DFT results

DFT (r2SCAN) run on CoRh5Ga4 [P4/mmm] finished: electronic DOS at the Fermi energy = 0.23 per eV per atom
hybrid DFT (HSE06) run on Sr8Mn2FeN8 [C2/m, No. 12] finished: calculated electronic band gap = 0.0 eV
hybrid DFT (HSE06) run on Na2Bi2PaSe6 [C2/m, No. 12] finished: calculated smallest valence-to-conduction band separation at the same k-point = 2.15 eV
r2SCAN+U run on MnSc2UO8 [Cmmm, No. 65] finished: m_e*[001] = 1.5 m_0, electron effective mass along the a axis = 2.9 m_0, electron mass parallel to the b-axis = 2.9 m_0